GGA-PBE predicts that HfSe₈Zr₃ (Cmmm, No. 65) (remark: doubtful) has a density of states within about 0.4 eV of the Fermi level of 0.406 states/eV per atom. RPBE gives NbO₈Si₂Zr (I-4m2, No. 119) a density of states within about 0.4 eV of the Fermi level of 0.233 states/eV per atom. LDA gives Sn2Ge3Si7 (Cm) (+3% uniaxial strain along [001], other dimensions held) a density of states within about 0.4 eV of the Fermi level of 0.177 states/eV per atom. GGA-PBEsol predicts that N₂TaZr (P-6, No. 174) has a density of states within about 0.4 eV of the Fermi level of 0.403 states/eV per atom.